Simulation summary

r2SCAN+rVV10 run on SiMe3Cl adsorbed on Ru(0001), with a full layer of H in fcc hollows, intact molecule, surface coverage 0.99 nm^-2 finished: shortest nonbonded distance from adsorbate Cl to surface Ru = 3.79 Å